CsCu₃S₂ in P3̄m1 was studied in hybrid DFT (HSE06), where its calculated band gap equals 2.59 eV.